Within PBE0-D3(BJ)/SMD//B3LYP-D4 with no outer waters, the aqueous conversion of [InCl4(H2O)2]⁻ (distorted octahedral, singlet) to [InCl4]⁻ (tetrahedral, singlet) (balanced by liquid water) (remark: not checked against measurements) is found to have a standard Gibbs energy change at 25 °C of -23.5 kJ/mol. the aqueous conversion of [Zn(C2H8N2)(H2O)4]²⁺ (octahedral, singlet, ligand bound by 2 amine N) to [Zn(C2H8N2)(H2O)2]²⁺ (tetrahedral, singlet, ligand bound by 2 amine N) (balanced by liquid water; ligand, in any protonation state: ethylenediamine) was studied in PBE0-D3(BJ)/SMD//B3LYP-D4 with no outer waters (remark: not checked against measurements), where its standard Gibbs energy change at 25 °C equals 8.2 kJ/mol. Within PBE0-D3(BJ)/SMD//B3LYP-D4 with no outer waters, the aqueous conversion of [Cu(NH2OH)2(H2O)4]²⁺ (octahedral, doublet, ligand bound by 1 O on N and 1 amine N, protonated at O on N and amine N) to [Cu(NH2OH)2(H2O)3]²⁺ (square pyramidal, doublet, ligand bound by 2 amine N, protonated at O on N ×2) (balanced by liquid water; ligand, in any protonation state: hydroxylamine) (remark: not checked against measurements) is found to have a standard Gibbs energy change at 25 °C of 6.8 kJ/mol. the aqueous conversion of [TiO(H3SiO4)2(H2O)3] (distorted octahedral, singlet, ligand bound by 2 O, protonated at O ×6) to [Ti(H3SiO4)2(OH)2(H2O)] (trigonal bipyramidal, singlet, ligand bound by 2 O, protonated at O ×6) (balanced by liquid water; ligand, in any protonation state: silicate) was studied in r²SCAN-D4/SMD//B3LYP-D4 with no outer waters (remark: not checked against measurements), where its standard Gibbs energy change at 25 °C equals -17.3 kJ/mol. Within ωB97M-V/SMD//B3LYP-D4 with 12 explicit outer waters and a learned potential's vibrations, the aqueous conversion of [Zn(C6H4O2)2(H2O)]²⁻ (trigonal bipyramidal, singlet, ligand bound by 4 phenolic O) to [Zn(C6H4O2)2]²⁻ (tetrahedral, singlet, ligand bound by 4 phenolic O) (balanced by liquid water; ligand, in any protonation state: catecholate) (remark: not checked against measurements; unsure by about 10 kJ/mol) is found to have a standard Gibbs energy change at 25 °C of 4.0 kJ/mol. the aqueous conversion of [In(C2O4)(OH)(H2O)3] (octahedral, singlet, ligand bound by 2 carboxyl O) to [In(C2O4)(OH)(H2O)4] (pentagonal bipyramidal, singlet, ligand bound by 2 carboxyl O) (balanced by liquid water; ligand, in any protonation state: oxalate) was studied in PBE0-D3(BJ)/SMD//B3LYP-D4 with no outer waters (remark: not checked against measurements), where its standard Gibbs energy change at 25 °C equals 20.6 kJ/mol. Within r²SCAN-D4/SMD//B3LYP-D4 with no outer waters, the aqueous conversion of [TeO2F(OH)3]²⁻ (octahedral, singlet) to [TeO3F(OH)]²⁻ (trigonal bipyramidal, singlet) (equation balanced using liquid H2O) (remark: not checked against measurements) is found to have a standard Gibbs energy change at 25 °C of 7.3 kJ/mol. Within PBE0-D3(BJ)/SMD//B3LYP-D4 with no outer waters, the aqueous conversion of [Zr(OH)4(H2O)2] (distorted octahedral, singlet) to [Zr(OH)4(H2O)3] (capped octahedral, singlet) (equation balanced using liquid H2O) (remark: not checked against measurements) is found to have a standard Gibbs energy change at 25 °C of 32.0 kJ/mol. Within LC-ωPBE-D3(BJ)/SMD//B3LYP-D4 with no outer waters, the aqueous conversion of [Sr(NH3)(OH)(H2O)5]⁺ (pentagonal bipyramidal, singlet) to [Sr(NH3)(OH)(H2O)6]⁺ (dodecahedral, singlet) (equation balanced using liquid H2O) (remark: not checked against measurements) is found to have a standard Gibbs energy change at 25 °C of 3.1 kJ/mol. the aqueous conversion of [Co(C2H3O3)(H2O)4]⁺ (octahedral, quartet, ligand bound by 1 alcohol OH and 1 carboxyl O, protonated at coordinated alcohol O) to [Co(C2H3O3)(H2O)5]⁺ (octahedral, quartet, ligand bound by 1 carboxyl O, protonated at alcohol O) (balanced by liquid water; ligand, in any protonation state: glycolate) was studied in LC-ωPBE-D3(BJ)/SMD//B3LYP-D4 with no outer waters (remark: not checked against measurements), where its standard Gibbs energy change at 25 °C equals 5.6 kJ/mol. the aqueous conversion of [Bi(C5H7O2)(H2O)6]²⁺ (square antiprismatic, singlet, ligand bound by 2 carbonyl O) to [Bi(C5H7O2)(H2O)5]²⁺ (pentagonal bipyramidal, singlet, ligand bound by 2 carbonyl O) (balanced by liquid water; ligand, in any protonation state: acetylacetonate) was studied in r²SCAN-D4/SMD//B3LYP-D4 with no outer waters (remark: not checked against measurements), where its standard Gibbs energy change at 25 °C equals -1.0 kJ/mol. the aqueous conversion of [Ti(C6H4NO2)(OH)3(H2O)] (distorted octahedral, singlet, ligand bound by 1 carboxyl O and 1 ring N) to [Ti(C6H4NO2)(OH)3] (trigonal bipyramidal, singlet, ligand bound by 1 carboxyl O and 1 ring N) (balanced by liquid water; ligand, in any protonation state: picolinate) was studied in ωB97M-V/SMD//B3LYP-D4 with no outer waters (remark: not checked against measurements), where its standard Gibbs energy change at 25 °C equals 6.7 kJ/mol. Within PBE0-D3(BJ)/SMD//B3LYP-D4 with no outer waters, the aqueous conversion of [Au(C3H3O4)(OH)(H2O)2]⁺ (square planar, singlet, ligand bound by 1 carboxyl O, protonated at carboxyl O) to [Au(C3H3O4)(OH)(H2O)]⁺ (square planar, singlet, ligand bound by 2 carboxyl O, protonated at carboxyl O) (balanced by liquid water; ligand, in any protonation state: malonate) (remark: not checked against measurements) is found to have a standard Gibbs energy change at 25 °C of 4.3 kJ/mol. Within PBE0-D3(BJ)/SMD//B3LYP-D4 with no outer waters, the aqueous conversion of [TiF4(H2O)2]⁻ (octahedral, doublet) to [TiF4(H2O)]⁻ (trigonal bipyramidal, doublet) (equation balanced using liquid H2O) (remark: not checked against measurements) is found to have a standard Gibbs energy change at 25 °C of 6.2 kJ/mol. Within LC-ωPBE-D3(BJ)/SMD//B3LYP-D4 with no outer waters, the aqueous conversion of [TeF(OH)3(H2O)] (distorted square pyramidal, singlet) to [TeF(OH)3] (seesaw, singlet) (equation balanced using liquid H2O) (remark: not checked against measurements) is found to have a standard Gibbs energy change at 25 °C of -15.5 kJ/mol. the aqueous conversion of [Al(C4H4O6)(H2O)4]⁺ (octahedral, singlet, ligand bound by 1 alcohol O and 1 carboxyl O, protonated at alcohol O and carboxyl O) to [Al(C4H4O6)(H2O)3]⁺ (octahedral, singlet, ligand bound by 1 alcohol OH and 2 carboxyl O, protonated at alcohol O and coordinated alcohol O) (balanced by liquid water; ligand, in any protonation state: L-tartrate) was studied in LC-ωPBE-D3(BJ)/SMD//B3LYP-D4 with no outer waters (remark: not checked against measurements), where its standard Gibbs energy change at 25 °C equals 2.5 kJ/mol. the aqueous conversion of [VO(C6H7O7)(OH)(H2O)]⁺ (octahedral, singlet, ligand bound by 1 alcohol O and 2 carboxyl O, protonated at carboxyl O ×3) to [VO(C6H7O7)(OH)(H2O)2]⁺ (octahedral, singlet, ligand bound by 1 alcohol O and 1 carboxyl O, protonated at carboxyl O ×3) (balanced by liquid water; ligand, in any protonation state: citrate) was studied in ωB97M-V/SMD//B3LYP-D4 with 12 explicit outer waters and a learned potential's vibrations (remark: not checked against measurements; unsure by about 10 kJ/mol), where its standard Gibbs energy change at 25 °C equals 9.0 kJ/mol. Within PBE0-D3(BJ)/SMD//B3LYP-D4 with no outer waters, the aqueous conversion of [MoCl2(OH)3(H2O)]⁻ (distorted octahedral, triplet) to [MoOCl2(OH)(H2O)]⁻ (trigonal bipyramidal, singlet) (balanced by liquid water) (remark: not checked against measurements) is found to have a standard Gibbs energy change at 25 °C of 31.2 kJ/mol. the aqueous conversion of [ZrF3(H2O)5]⁺ (distorted square antiprismatic, singlet) to [ZrF3(H2O)3]⁺ (octahedral, singlet) (equation balanced using liquid H2O) was studied in LC-ωPBE-D3(BJ)/SMD//B3LYP-D4 with no outer waters (remark: not checked against measurements), where its standard Gibbs energy change at 25 °C equals -23.7 kJ/mol. Within r²SCAN-D4/SMD//B3LYP-D4 with no outer waters, the aqueous conversion of [Ti(C6H6NO6)(OH)(H2O)] (distorted octahedral, singlet, ligand bound by 1 amine N and 3 carboxyl O) to [Ti(C6H7NO6)(OH)2] (octahedral, singlet, ligand bound by 1 amine N and 3 carboxyl O, protonated at carboxyl O) (balanced by liquid water; ligand, in any protonation state: nitrilotriacetate) (remark: not checked against measurements) is found to have a standard Gibbs energy change at 25 °C of 9.7 kJ/mol. Within ωB97M-V/SMD//B3LYP-D4 with 12 explicit outer waters and a learned potential's vibrations, the aqueous conversion of [Ce(H2O)9]⁴⁺ (tricapped trigonal prismatic, singlet) to [Ce(H2O)8]⁴⁺ (square antiprismatic, singlet) (equation balanced using liquid H2O) (remark: not checked against measurements; unsure by about 10 kJ/mol) is found to have a standard Gibbs energy change at 25 °C of 7.0 kJ/mol. the aqueous conversion of [Ni(H2P2O7)(H2O)5] (octahedral, triplet, ligand bound by 1 phosphoryl O, protonated at phosphoryl O ×2) to [Ni(H2P2O7)(H2O)4] (octahedral, triplet, ligand bound by 2 phosphoryl O, protonated at phosphoryl O ×2) (balanced by liquid water; ligand, in any protonation state: pyrophosphate) was studied in LC-ωPBE-D3(BJ)/SMD//B3LYP-D4 with no outer waters (remark: not checked against measurements), where its standard Gibbs energy change at 25 °C equals -10.6 kJ/mol. Within PBE0-D3(BJ)/SMD//B3LYP-D4 with no outer waters, the aqueous conversion of [Sr(C2H4O7P2)(H2O)5]²⁻ (distorted square antiprismatic, singlet, ligand bound by 1 alcohol OH and 2 phosphoryl O, protonated at coordinated alcohol O) to [Sr(C2H5O7P2)(OH)(H2O)6]²⁻ (square antiprismatic, singlet, ligand bound by 1 phosphoryl O, protonated at alcohol O and phosphoryl O) (balanced by liquid water; ligand, in any protonation state: 1-hydroxyethane-1,1-diphosphonate) (remark: not checked against measurements) is found to have a standard Gibbs energy change at 25 °C of 33.0 kJ/mol. the aqueous conversion of [WO2(HPO4)(OH)2(H2O)]²⁻ (distorted octahedral, singlet, ligand bound by 1 phosphoryl O, protonated at phosphoryl O) to [WO2(PO4)(OH)(H2O)]²⁻ (octahedral, singlet, ligand bound by 2 phosphoryl O) (balanced by liquid water; ligand, in any protonation state: phosphate) was studied in LC-ωPBE-D3(BJ)/SMD//B3LYP-D4 with no outer waters (remark: not checked against measurements), where its standard Gibbs energy change at 25 °C equals -4.0 kJ/mol.